According to r2SCAN, Mg2CdCaO4 (Cm) has an atomic volume of 14.4 Å^3/atom.